PBEsol predicts that IrSnSe in P21/c (remark: doubtful) has a static ε_r of 30.
r2SCAN predicts that Ag2HgSnSe2S2 in C2 has a mean separation ⟨d⟩ between sulfur and its 4 closest neighbors of 2.522 Å and a mean separation ⟨d⟩ between selenium and its 4 closest neighbors of 2.646 Å.
rVV10 gives Pt₂Nb in Immm, orthorhombic (-1.6% biaxial strain parallel to (001)) a DOS within ~0.2 eV of E_F of 0.555 states/eV per atom, an average Fermi velocity of 6.028 10⁵ m/s, an E(ε) − E(0) of 11.86 meV atom⁻¹ and an avg. in-plane stress (+ = tension) of -7.164 GPa.
HSE12s predicts that SnGe₅C₂ in Cmm2, orthorhombic (at 6 GPa) (remark: doubtful: the cell's symmetry or starting geometry may have kept it from a lower structure) has a DOS within ~0.2 eV of E_F of 0.170 states/eV per atom.
GW (G0W0 from PBE) gives Ba2HgO2Cl2 in C2/m a computed E_gap of 5.3 eV.
SCAN predicts that GaZr₂Sb₃ in P4̄m2, tetragonal has a volume per atom of 22 Å3/atom.
HSE06 predicts that Ni₂MgB₂ in I4/mmm, tetragonal (remark: doubtful: it includes the strain energy of another functional's geometry) has an enthalpy of formation of -0.2 eV atom⁻¹.
r2SCAN predicts that NbAsS in Immm, orthorhombic has a DOS within ~0.2 eV of E_F of 0.772 states/eV per atom.
PBEsol gives Ga₂In₃P₂Sb₃ in C2, monoclinic ((010) in-plane biaxial strain of +1.6%, no out-of-plane cell relaxation) (remark: without LO-TO splitting) a highest phonon wavenumber at q = 0 (without LO–TO splitting) of 315 1/cm.
MACE-MPA-0 (machine-learned potential) predicts that GaAl₂Ag₃Sc₃Li₃ in Imm2, orthorhombic has a Voigt–Reuss–Hill shear modulus of 34.79 GPa, a VRH Young's modulus of 89.59 GPa, a highest Gamma-point phonon wavenumber of the calculated cell of 375.9 1/cm, a mixing enthalpy with respect to F4̄3m LiScAgAl and F4̄3m LiScAgGa of 1.435 meV atom⁻¹, a VRH Poisson's ratio of 0.288 and an isotropic aggregate V_P of 4.887 km s⁻¹.
r2SCAN gives Cs4OBrI in I4mm an enthalpy of formation of -1.6 eV atom⁻¹.
PBEsol predicts that SnRb₂Cl₆ in P3̄m1, trigonal has a static ε_r of 8.
MS-B86bl predicts that Al7As2Sb5 in R3m has a hole eff. mass (directional harmonic avg.) of 0.235 mₑ.
SevenNet-l3i5 (machine-learned potential) predicts that Ba2Y2LiAg3 in I4mm has a bulk modulus B of 30 GPa.
SevenNet-l3i5 (machine-learned potential) predicts that Al₂ZnPtBa in I4mm, tetragonal has a volume per atom of 22 Å3/atom.
HISS+SOC gives Ba2MgCdPt4In2 in C222 a computed E_gap of 0.0 eV.
r2SCAN predicts that CsRbAu2Cl2F4 in Cm has a lowest Γ-point phonon frequency excluding acoustic modes (imaginary reported as negative) of 30.92 1/cm.
PBEsol gives AgLa₃ in P4/mmm, tetragonal a θ_D^el of 167.2 K.
r2SCAN+rVV10 predicts that Al₂NiY in Cmcm, orthorhombic (remark: doubtful: the average over energy may be far from the value at the Fermi level itself, and can even change the other way) has a DOS within ~0.2 eV of E_F of 0.403 states/eV per atom.
PBEsol gives Hf₃ScN₄ in Cmmm, orthorhombic (in the unit cell of ScTi₃N₄) a DOS within ~0.2 eV of E_F of 0.229 states/eV per atom.
HSE06 predicts that TaV2Mo5 in I4/mmm has a DOS within ~0.2 eV of E_F of 0.459 states/eV per atom, a Voigt–Reuss–Hill shear modulus of 91.77 GPa, a VRH Young's modulus of 246.3 GPa, an elastic tensor component C11 of 376.4 GPa, an elastic tensor component C12 of 242.2 GPa and an elastic tensor component C13 of 157.5 GPa.
r2SCAN predicts that NaSbSSe in R3m has a hole eff. mass (directional harmonic avg.) of 0.728 mₑ.
r2SCAN gives Nb2Ru in P-3m1 (remark: without LO-TO splitting) a highest phonon wavenumber at q = 0 (without LO–TO splitting) of 246 1/cm.
revTPSS predicts that NbAu₃SeS₂Te in Cm, monoclinic has a computed E_gap of 0.7 eV.
HISS+SOC predicts that Mo3C2 in C2/m has a computed E_gap of 0.0 eV. When Mo3C2 (complex hexagonal, P63/mmc) is measured, the band gap is 0 eV (a metal, no gap).
PBEsol predicts that CdAg₂GeTeSe₃ in Cm, monoclinic has a transverse elastic wave velocity in the polycrystal of 1.567 km s⁻¹ and a θ_D^el of 175.4 K.
PBEsol predicts that Ge₅SnS₅Te in P3m1, trigonal has a computed E_gap of 0.0 eV.
r2SCAN predicts that CdAuLaSb₂ in P3m1, trigonal (remark: without LO-TO splitting) has a highest phonon wavenumber at q = 0 (without LO–TO splitting) of 150 1/cm.
LAK gives LaHBrI in R3m, rhombohedral a computed minimum direct band gap of 3.971 eV.
HSE06 predicts that B₄N₂PAs in R3m, rhombohedral has a volume per atom of 9 Å3/atom.
PBEsol predicts that BaHBrCl in Pm, monoclinic (+0.5% biaxial strain parallel to (001)) has an E(ε) − E(0) of 0.183 meV atom⁻¹ and an avg. in-plane stress (+ = tension) of 0.231 GPa.
HSE06 predicts that SnSr₂Te₃Se in Ama2, orthorhombic has a lowest Γ-point phonon frequency excluding acoustic modes (imaginary reported as negative) of 32.11 1/cm.